Simulation summary

| formula | symmetry | functional | mean atomic volume [Å³ per atom] |
|---|---|---|---|
| Na4Ag2SbAs | Amm2 | PET-MAD-S 1.6 (machine-learned potential) | 24.4 |